{"formula": "beta-W", "case": "dilute V solute", "xc": "r²SCAN", "solution energy of V on the W site [eV]": -0.22, "W-site substitutional solution enthalpy of V at solute saturation [eV]": 0.23, "volume change per V atom substituting for W [Å3]": -2.4}